Computed values

Q: What does HSE06 give for the SrBa₂O₃ (101) surface [Immm, no. 71] (BaO-terminated, with SrO beneath, from the bulk band edges)?
A: The E_vac − E_CBM is 0.23 eV.

Q: What does HSE06 give for the spinel Ga₂ZnO₄ (100) surface (terminated by half a plane of Zn, with 2 O beneath, from the bulk band edges)?
A: The E_vac − E_CBM is 3.15 eV.